Computed values

## Ir in No. 225, decohesion at a (111) layer of indium atoms substituting for iridium, 1 In per 4 primitive in-plane unit cells (planar density 3.91 × 10¹⁴ cm⁻²), electrically neutral cell, fracture plane between layers initially 2.22 Å apart
r²SCAN+rVV10 on r²SCAN geometries results
remark: the same calculation in r2SCAN missed its lab check
change in relaxed cleavage energy per indium atom (energy of segregation from the crystal to the cleaved surface, negative means embrittlement): -1.61 eV
relaxed (W_sep − W_sep,pure)/W_sep,pure: -17.1 %